{"compound": "MoS2", "system": "recoiling S atom, 2H polytype, bonded to 3 Mo, 150-atom cell at 0 K, at r2SCAN+rVV10's lattice, kicked about 3° off the line of one of its bonds, away from that neighbour, 98° from pointing at a bonded neighbour, 133° from the c axis, on a line that passes 0.2 Å from the S atom 4.8 Å ahead", "method": "r2SCAN molecular dynamics", "remark": "not checked against measurements; from the kinematics of one head-on collision with a free atom", "kinematic threshold energy Eth of incident Xe ions for any lasting lattice damage [eV]": 13.8, "minimum electron kinetic energy to reach the recoil threshold for any residual lattice damage [keV]": 114}
{"compound": "GaSb", "space_group": "F-43m", "system": "Ga primary knock-on atom (PKA), coordination 4 Sb, 144-atom box, 0 K, recoil angle ≈3° to [-1-1-1] and 68° to a PKA-to-neighbor bond vector, impact parameter b = 2.3 Å for Sb 4.5 Å ahead", "method": "r2SCAN molecular dynamics", "remark": "not checked against measurements; from the kinematics of one head-on collision with a free atom", "kinematic threshold energy Eth of incident Xe ions for any lasting lattice damage [eV]": 6.67, "minimum electron kinetic energy to reach the recoil threshold for any residual lattice damage [keV]": 165}